Simulation summary

## Pd5Au2Sb (100) surface in I4/mmm, 4.1 Å thick film
HSE06 hybrid DFT results
remark: doubtful
electronic DOS in a window of about ±0.2 eV centered on the Fermi energy: 0.374 states/eV per atom